Calculated properties

When bulk ScN (rock-salt, Fm-3m) is measured, the smallest direct gap is 2.1 eV. a (001)-oriented B1 scandium nitride surface (film thickness 6.8 Å) was studied in DFT (r2SCAN), where its calculated minimum direct band gap equals 0.573 eV. ordered BiSbSe1.5S0.5Te (Pm, no. 6) was studied in PBE+D3(BJ) (remark: doubtful), where its hole eff. mass (directional harmonic avg.) equals 0.170 m0. Within DFT (r2SCAN), Mg3SSe2 (Cmc21, no. 36) is found to have a calculated minimum direct band gap of 3.555 eV. Within DFT (r2SCAN), As2IrLaNi (P4/nmm, no. 129) is found to have a DOS within ~0.2 eV of EF of 0.496 states/eV per atom. Within DFT-PBEsol, a (110)-oriented indium surface (Im-3m, no. 229) (film thickness 13.2 Å) is found to have a DOS within ~0.2 eV of EF of 0.566 states/eV per atom. Within rev-vdW-DF2, a sheet of SnGeSe2 (Pmc21) (1 layer) is found to have a cleavage energy Ecl of 0.51 J/m^2. Within PET-OMat-S (machine-learned potential), CoIn2Mn (P4/mmm, no. 123) is found to have a cell volume per atom of 15.6 Å3/atom. Within PET-MAD-S 1.6+D3(BJ) (machine-learned potential), a nanosheet of PtS4Sn (C2/m, no. 12) (1 monolayer) is found to have a cleavage energy Ecl of 0.35 J/m^2.